## α-cristobalite SiO2(101) surface with 4.9 single silanol groups per nm², band of the torsion of OH bonded to Si (one mode per cell) at the reacting site after the step O-MoCl4* + SiH4 → O-MoHCl3* + SiH3Cl (earlier: MoCl5 binds at O-H and loses Cl as HCl), supercell cross-section 1.6 nm²
rev-vdW-DF2 results
remark: not checked against measurements; the product may have lower forms
infrared intensity per cell for polarization perpendicular to the surface: 2.9 km/mol

## Ta at the fcc Rh Σ9 (114)[1-10] symmetric tilt GB, areal solute density 1/1.23 nm⁻²
RPBE results
remark: the same calculation in r2SCAN missed its lab check
segregation energy at the most stable site, relative to a substitutional site in bulk Rh (negative = favorable segregation): -0.36 eV